Calculated properties

* dizirconium silicide (I4/mcm, #140): LDA electronic density of states near the Fermi level (within about 0.2 eV) 0.544 states/eV per atom
* NbHfSe₄ (P2/m, #10), two-dimensional crystal, 2 layers: PBEsol electronic density of states near the Fermi level (within about 0.2 eV) 0.415 states/eV per atom
* BiNa, (110)-oriented film, about 7 Å thick ({100} on the underlying cubic axes): WC electronic density of states near the Fermi level (within about 0.2 eV) 0.918 states/eV per atom
* TiP-type HfAs (P63/mmc): PBEsol electronic density of states near the Fermi level (within about 0.2 eV) 0.273 states/eV per atom
* (1 1 0)-oriented Cu₂SrN₂ surface (P2/m, #10), 10.0 Å film: PBE electronic density of states near the Fermi level (within about 0.2 eV) 0.716 states/eV per atom
* Mo3Ag2 (C2/m), (100) surface, 20.4 Å film: r²SCAN+SOC electronic density of states near the Fermi level (within about 0.2 eV) 0.643 states/eV per atom
* MnTaSi₄ (C2/m, #12): PBE electronic density of states near the Fermi level (within about 0.2 eV) 0.331 states/eV per atom, DOS spin polarization near EF 4.29 %, highest spin moment of any atom 0.837 μB
* tungsten: optB88-vdW electronic density of states near the Fermi level (within about 0.2 eV) 0.478 states/eV per atom, average vF 7.946 10⁵ m/s
* Fe₂PBr (P4mm, #99), two-dimensional crystal, 1 layer: LDA electronic density of states near the Fermi level (within about 0.2 eV) 0.554 states/eV per atom, DOS spin polarization near EF -8.53 %, highest spin moment of any atom 2.560 μB
* silver, (0001)-oriented film, about 14 Å thick, with Ti for the outermost Ag: PBE+rVV10L electronic density of states near the Fermi level (within about 0.2 eV) 0.878 states/eV per atom, DOS spin polarization near EF 12.94 %, highest spin moment of any atom 0.571 μB
* B2 RuTi: vdW-DF-cx electronic density of states near the Fermi level (within about 0.2 eV) 0.266 states/eV per atom, average vF 6.690 10⁵ m/s
* (1 0 0)-oriented Al₂Mg surface (Cmcm, #63), 8.3 Å film: PBEsol (remark: doubtful) electronic density of states near the Fermi level (within about 0.2 eV) 0.357 states/eV per atom